Q: What does r2SCAN give for RbHgScSe₃ (Cmcm)?
A: The net magnetic moment is 0.00 μB per atom.